Calculated properties

Within DFT-r2SCAN, SiO2 (silica) (space group No. 152) (alpha-quartz form, [2-1-13] tensile test, cell otherwise relaxed) (remark: the indices depend on the axes' setting, which may be turned 180° about c from the usual one) is found to have a length of the most stretched Si–O bond at 6.9% tensile strain of 1.625 angstrom, a length of the most stretched Si–O bond at 7.2% tensile strain of 1.626 angstrom, a length of the most stretched Si–O bond at 7.5% tensile strain of 1.628 angstrom, a length of the most stretched Si–O bond at 8.8% tensile strain of 1.634 angstrom, a length of the most stretched Si–O bond at 10% tensile strain of 1.641 angstrom and a length of the most stretched Si–O bond at 12.5% tensile strain of 1.656 angstrom.